{"formula": "Fr4RbBr5", "sg": "Immm, No. 71", "case": "(010) surface plane, 3.6 Å film", "xc": "sX-LDA", "calculated band gap [eV]": 4.58}
{"formula": "Y4SbAsSe2", "sg": "P2/m, No. 10", "case": "gallium replacing arsenic, 1 in 4", "xc": "BEEF-vdW", "average DOS within approximately ±0.4 eV of the Fermi level [states/eV per atom]": 0.340}
{"formula": "OsRuRh8", "sg": "P2/m, No. 10", "xc": "HSE06", "bulk modulus B [GPa]": 313}
{"formula": "L12 NbRu3", "sg": "Pm-3m", "case": "Gd substituting for Nb, 1 in 8", "xc": "r2SCAN", "average DOS within approximately ±0.4 eV of the Fermi level [states/eV per atom]": 1.099, "spin polarization around the Fermi energy [%]": 0.81, "total magnetic moment per cell [Bohr magnetons]": 6.891, "largest single-site spin moment (m_max) [Bohr magnetons]": 7.045}
{"formula": "ScIn2AlN4", "sg": "Amm2, No. 38", "case": "neutral vacant indium site, 32-atom cell, from the pure elements", "xc": "SevenNet-0 (machine-learned potential)", "formation energy [eV]": 6.00}
{"formula": "Nb3NiSe6", "sg": "P6322, No. 182", "case": "gallium replacing nickel, 1 in 4", "xc": "r2SCAN", "remark": "not the ground state", "energy of substitution [eV]": 0.08}
{"formula": "In5Al2N2P5", "sg": "Imm2, No. 44", "xc": "revPBE0", "calculated widest gap in the density of states around EF [eV]": 1.230, "calculated HOMO-LUMO gap [eV]": 1.230}
{"formula": "Ca", "case": "(0001) film, about 13 Å thick, with Sr for the outermost Ca", "xc": "LDA", "calculated band gap [eV]": 0.00}